Crystal & Theory & Separation work [J m⁻²] & Shortest interatomic distance across the interface [Å] & Interface dipole [eV] \\
\hline
Pnma YScO3(110) on P63/mmc WS2(0001) & r2SCAN+rVV10 & 0.391 & 2.99 & -0.158 \\